Simulation summary

hybrid DFT (HSE06) gives substitutional Ag on the Ga site ($\mathrm{Ag_{Ga}}$) in InGaZnO$_{4}$ (P2/m) (chemically ordered cations, lowest-energy relaxed structure in each charge state) (remark: not checked against measurements) an ε(1+/0) − E$_{v}$ of 0.32 eV, a dε(+1/0)/dP, referenced to the VBM of -15 meV/GPa and a pressure coefficient of the (+1/0) transition level relative to the conduction band, as depth below the CBM of 38 meV/GPa.
r²SCAN with HSE06 band edges gives Cu at an interstitial site ($\mathrm{Cu_{i}}$) in m-ZrO$_{2}$ (remark: a lower state may be missing; less sure for a partly filled d or f shell; the host's gap may be too narrow) an ε(3+/2+) − E$_{v}$ of 1.11 eV, an E$_{c}$ − ε(3+/2+) of 4.09 eV, an ε(2+/1+) − E$_{v}$ of 2.37 eV, an E$_{c}$ − ε(2+/1+) of 2.84 eV, an ε(1+/1-) − E$_{v}$ of 4.50 eV and an E$_{c}$ − ε(1+/1-) of 0.70 eV.
DD-PBE0 on r²SCAN geometries gives an additional aluminum atom in the amorphous TeO$_{2}$ matrix (averaged over the lowest-energy site in each cell) (remark: not checked against measurements; a learned potential made the glass; a charge between them is left out, as it didn't stay on the guest) an ε(3+/1+) − E$_{v}$ of 2.55 eV.
G0W0 from r²SCAN + r²SCAN+rVV10 relaxation energies predicts that Cl on Se's site in monoclinic As2Se3 (P21/c) (on the 4e site with 2 As neighbours at a mean 2.41 Å) (remark: not converged with the cell's size; not checked against measurements) has an ε(0/1-) − E$_{v}$ of 1.67 eV.
DD-RSH-CAM predicts that Si at an interstitial site ($\mathrm{Si_{i}}$) in 2H-WS$_{2}$ (P6$_{3}$/mmc) (remark: a lower state may be missing; this method missed its lab check) has an ε(2+/1+) − E$_{v}$ of 0.87 eV and an E$_{c}$ − ε(2+/1+) of 0.75 eV.
r²SCAN+rVV10 gives Cr_Mo + H adatom pair in a suspended 2H-MoS$_{2}$ monolayer (remark: such values missed their lab check) an ε(1+/0) − E$_{v}$ of 0.31 eV, an E$_{c}$ − ε(1+/0) of 1.46 eV, a Fermi-level position of the +1/0 charge-state transition, with the vacuum level as zero of -5.85 eV, an ε(0/1-) − E$_{v}$ of 1.64 eV, an E$_{c}$ − ε(0/1-) of 0.13 eV and a Fermi-level position of the 0/-1 charge-state transition, with the vacuum level as zero of -4.52 eV.
DD-r²SCAN predicts that Ge on Al's site in wurtzite AlN (P63mc) (net spin 1 μB at charge 0 and 0 μB at charge -1) (remark: one charge is never the lowest (negative U)) has an ε(0/1-) − E$_{v}$ of 4.85 eV and an E$_{c}$ − ε(0/1-) of 1.80 eV.
hybrid DFT (HSE06) gives C at an interstitial site ($\mathrm{C_{i}}$) in ZnO (remark: a lower state may be missing; the host's gap may be too narrow; this method missed its lab check) an ε(4+/2+) − E$_{v}$ of 1.40 eV, an E$_{c}$ − ε(4+/2+) of 1.14 eV, an ε(2+/1+) − E$_{v}$ of 1.80 eV and an E$_{c}$ − ε(2+/1+) of 0.75 eV.
dielectric-dependent range-separated hybrid r²SCAN gives an adatom of H on free-standing monolayer WSe2 (2H) under 4% biaxial tension (remark: depends on the cell's size; the same atoms are lower as another defect; such values missed their lab check) an ε(1+/0) − E$_{v}$ of 1.13 eV, an E$_{c}$ − ε(1+/0) of 0.83 eV, a Fermi-level position of the +1/0 charge-state transition, with the vacuum level as zero of -4.72 eV, an ε(0/1-) − E$_{v}$ of 1.81 eV, an E$_{c}$ − ε(0/1-) of 0.15 eV and a Fermi-level position of the 0/-1 charge-state transition, with the vacuum level as zero of -4.04 eV.
hybrid DFT (HSE06) predicts that substitutional Rh on the Si site ($\mathrm{Rh_{Si}}$) in 4H-SiC (P6$_{3}$mc) (Wyckoff 2b site, 4-fold coordinated by C, mean neighbour distance 1.89 Å) (remark: less sure for a partly filled d or f shell; the host's gap may be too narrow) has an ε(1+/0) − E$_{v}$ of 1.58 eV, an E$_{c}$ − ε(1+/0) of 1.56 eV, an ε(0/1-) − E$_{v}$ of 2.15 eV, an E$_{c}$ − ε(0/1-) of 0.99 eV, an ε(1-/2-) − E$_{v}$ of 2.63 eV and an E$_{c}$ − ε(1-/2-) of 0.51 eV.
hybrid DFT (HSE06) predicts that substitutional Sb on the Sr site ($\mathrm{Sb_{Sr}}$) in cubic SrTiO$_{3}$ (remark: the host's gap is unsure) has an ε(3+/1+) − E$_{v}$ of 1.43 eV and an E$_{c}$ − ε(3+/1+) of 1.90 eV.
DD-r²SCAN predicts that B on Si's site next to In on Si's site in diamond cubic Si (Fd-3m) (in its lowest form at each charge) (remark: the spin is unsure) has an ε(0/1-) − E$_{v}$ of 0.21 eV, a dε(0/-1)/dP, referenced to the VBM of -8 meV/GPa and a pressure coefficient of the (0/-1) transition level relative to the conduction band, as depth below the CBM of -9 meV/GPa.
PBEsol on r²SCAN geometries gives an extra Ba atom in fluorosilicate glass (SiOF) with 7% F (mean over cells' lowest sites) (remark: not checked against measurements; the glass is a bond-switching model) an ε(2+/0) − E$_{v}$ of 3.73 eV.
rev-vdW-DF2 predicts that P on S's site in free-standing monolayer SnS (puckered) (remark: an unsure charge correction; such values missed their lab check) has an ε(2+/1+) − E$_{v}$ of -0.51 eV, an E$_{c}$ − ε(2+/1+) of 2.01 eV and a Fermi-level position of the +2/+1 charge-state transition, with the vacuum level as zero of -5.30 eV.
DD-RSH-CAM gives interstitial Ta in monoclinic HfO2 (P21/c) (remark: a lower state may be missing; spin-orbit coupling matters here, and is left out; less sure for a partly filled d or f shell; this method missed its lab check) an ε(4+/3+) − E$_{v}$ of 3.75 eV, an E$_{c}$ − ε(4+/3+) of 3.03 eV, an ε(3+/2+) − E$_{v}$ of 4.09 eV, an E$_{c}$ − ε(3+/2+) of 2.69 eV, an ε(2+/1+) − E$_{v}$ of 4.88 eV and an E$_{c}$ − ε(2+/1+) of 1.91 eV.
hybrid DFT (HSE06) predicts that substitutional Ga on the Al site ($\mathrm{Ga_{Al}}$) in α-Al$_{2}$O$_{3}$ (R$\bar{3}$c) (spin state with total moment 1 μB for defect charge -1 and 0 μB for defect charge -2) (remark: one charge is never the lowest (negative U)) has an ε(1-/2-) − E$_{v}$ of 7.18 eV and an E$_{c}$ − ε(1-/2-) of 0.93 eV.
hybrid DFT (HSE06) predicts that interstitial B in zinc-blende AlP (F-43m) (remark: a lower state may be missing; this method missed its lab check) has an ε(1+/0) − E$_{v}$ of 1.76 eV, an E$_{c}$ − ε(1+/0) of 0.52 eV, an ε(0/1-) − E$_{v}$ of 2.08 eV and an E$_{c}$ − ε(0/1-) of 0.20 eV.
DD-RSH-CAM gives substitutional Rh on the Ti site ($\mathrm{Rh_{Ti}}$) in anatase TiO$_{2}$ (remark: less sure for a partly filled d or f shell) an ε(3+/1+) − E$_{v}$ of 1.60 eV, an E$_{c}$ − ε(3+/1+) of 3.06 eV, an ε(1+/0) − E$_{v}$ of 1.63 eV, an E$_{c}$ − ε(1+/0) of 3.03 eV, an ε(0/1-) − E$_{v}$ of 2.39 eV and an E$_{c}$ − ε(0/1-) of 2.27 eV.
dielectric-dependent range-separated hybrid r²SCAN gives Ru on Mo's site in free-standing monolayer 2H-MoSe2 (remark: such values missed their lab check) an ε(2+/1+) − E$_{v}$ of 0.20 eV, an E$_{c}$ − ε(2+/1+) of 2.24 eV, a Fermi-level position of the +2/+1 charge-state transition, with the vacuum level as zero of -5.79 eV, an ε(1+/0) − E$_{v}$ of 1.04 eV, an E$_{c}$ − ε(1+/0) of 1.40 eV and a Fermi-level position of the +1/0 charge-state transition, with the vacuum level as zero of -4.95 eV.
rev-vdW-DF2 predicts that Ti adatom on a freestanding h-BN monolayer (remark: the electrons may not be bound; such values missed their lab check) has an ε(0/1-) − E$_{v}$ of 4.63 eV and a Fermi-level position of the 0/-1 charge-state transition, with the vacuum level as zero of -1.34 eV.
hybrid DFT (HSE06) gives Sc on Si's site in α-quartz SiO2 (P3221) (net spin 1 μB at charge 0 and 0 μB at charge -1) an ε(0/1-) − E$_{v}$ of 1.44 eV and an E$_{c}$ − ε(0/1-) of 6.38 eV.
hybrid DFT (HSE06) gives Ar at an interstitial site ($\mathrm{Ar_{i}}$) in hexagonal La$_{2}$O$_{3}$ (remark: the carriers may be the host's own; a lower state may be missing; the guest may have taken a host atom's site; r2SCAN misplaces the host's 4f levels; the host's gap may be too narrow; this method missed its lab check) an ε(2+/0) − E$_{v}$ of 1.36 eV and an E$_{c}$ − ε(2+/0) of 3.92 eV.
hybrid DFT (HSE06) predicts that the complex formed by substitutional O on the N site and a N-site vacancy ($\mathrm{O_{N}}$–$\mathrm{V_{N}}$) in GaN (charge-state-specific ground-state geometry) (remark: not checked against measurements) has an ε(1+/0) − E$_{v}$ of 2.56 eV, a dε(+1/0)/dP, referenced to the VBM of -3 meV/GPa and a pressure coefficient of the (+1/0) transition level relative to the conduction band, as depth below the CBM of 41 meV/GPa.
r²SCAN+rVV10 predicts that a vacancy of Ga in free-standing monolayer GaTe (remark: such values missed their lab check) has an ε(1+/0) − E$_{v}$ of -0.14 eV, an E$_{c}$ − ε(1+/0) of 1.98 eV, a Fermi-level position of the +1/0 charge-state transition, with the vacuum level as zero of -5.67 eV, an ε(0/1-) − E$_{v}$ of 0.68 eV, an E$_{c}$ − ε(0/1-) of 1.17 eV and a Fermi-level position of the 0/-1 charge-state transition, with the vacuum level as zero of -4.86 eV.
G0W0 from r²SCAN + r²SCAN relaxation energies gives a Sn substitutional on Dy in bixbyite Dy₂O₃ (8a site, CN = 6 (O), d_avg = 2.28 Å) (remark: the host's gap may be too narrow; not converged with the cell's size; not checked against measurements; 4f levels left out) an ε(1+/1-) − E$_{v}$ of 4.12 eV.
r²SCAN with HSE06 band edges predicts that Cr at an interstitial site ($\mathrm{Cr_{i}}$) in cubic CdS (F$\bar{4}$3m) (remark: a lower state may be missing; less sure for a partly filled d or f shell) has an ε(2+/1+) − E$_{v}$ of 1.05 eV and an E$_{c}$ − ε(2+/1+) of 1.05 eV.
dielectric-dependent range-separated hybrid r²SCAN gives substitutional Co on the Pt site in freestanding 1T-PtS$_{2}$ monolayer (remark: such values missed their lab check) an ε(0/1-) − E$_{v}$ of 1.48 eV, an E$_{c}$ − ε(0/1-) of 1.69 eV and a Fermi-level position of the 0/-1 charge-state transition, with the vacuum level as zero of -5.79 eV.
hybrid DFT (HSE06) gives the complex formed by substitutional C on the O site and substitutional F on the O site ($\mathrm{C_{O}}$–$\mathrm{F_{O}}$) in ordered Hf$_{0.5}$Zr$_{0.5}$O$_{2}$ (Pc) (ordered phase of the alloy, minimum-energy defect configuration at each q) (remark: its two charges lie on unlike sites or axes; not checked against measurements) an ε(1+/1-) − E$_{v}$ of 2.90 eV, a dε(+1/-1)/dP, referenced to the VBM of -1 meV/GPa and a pressure coefficient of the (+1/-1) transition level relative to the conduction band, as depth below the CBM of 12 meV/GPa.
DD-r²SCAN gives substitutional As on the In site ($\mathrm{As_{In}}$) in InP (charge-state-specific ground-state geometry) an ε(1+/0) − E$_{v}$ of 0.93 eV, a dε(+1/0)/dP, referenced to the VBM of 22 meV/GPa and a pressure coefficient of the (+1/0) transition level relative to the conduction band, as depth below the CBM of 66 meV/GPa.
r²SCAN+rVV10 + SOC predicts that In-site As in free-standing InSe single layer (remark: such values missed their lab check) has an ε(0/1-) − E$_{v}$ of 2.04 eV, an E$_{c}$ − ε(0/1-) of 0.01 eV, a Fermi-level position of the 0/-1 charge-state transition, with the vacuum level as zero of -4.20 eV, an ε(1-/2-) − E$_{v}$ of 2.52 eV, an E$_{c}$ − ε(1-/2-) of -0.47 eV and a Fermi-level position of the -1/-2 charge-state transition, with the vacuum level as zero of -3.72 eV.
hybrid DFT (HSE06) gives Ta at an interstitial site ($\mathrm{Ta_{i}}$) in Ge (remark: an unsure finite-size correction; a lower state may be missing; spin-orbit coupling matters here, and is left out; less sure for a partly filled d or f shell; this method missed its lab check) an ε(1+/0) − E$_{v}$ of 0.57 eV and an E$_{c}$ − ε(1+/0) of 0.19 eV.
G0W0 from r²SCAN + r²SCAN relaxation energies gives F at an interstitial site ($\mathrm{F_{i}}$) in MgAl$_{2}$O$_{4}$ spinel (remark: a lower state may be missing; the host's gap may be too narrow; the carriers probably lie mostly on the host's atoms; not converged with the cell's size; not checked against measurements) an ε(1+/1-) − E$_{v}$ of 3.24 eV.